Computed values

Q: What does r2SCAN+rVV10 give for an isolated slab with 8 metal-atom layers built from bulk P21/c HfO2 in the (110) orientation (adsorbate density 3 HF/38 Å² on each face) (remark: not checked against measurements)?
A: The mean bond distance from surface OH to its 3 neighbouring cations is 2.26 Å, the average Bader charge of surface OH bonded to 3 cations is -0.67 e, the average bond length of surface H2O bonded to 1 metal atom is 2.20 Å and the mean net Bader charge of H2O attached to 1 cation at the surface is 0.06 e.

Task: estimate the r2SCAN+rVV10 result for a free-standing (110) film of 8 cation layers cut from polar orthorhombic (Pca21) Hf0.5Zr0.5O2 (polar axis c, Hf and Zr in alternate planes, with 4 H2O taken up on each face per 37 Å² cell) (remark: not checked against measurements).
Answer: mean bond distance from surface OH to its 3 neighbouring cations 2.26 Å, average Bader charge of surface OH bonded to 3 cations -0.70 e, avg. Bader charge of surface H2O (no cation bonds) 0.00 e, average bond length of surface H2O bonded to 1 metal atom 2.26 Å and mean net Bader charge of H2O attached to 1 cation at the surface -0.01 e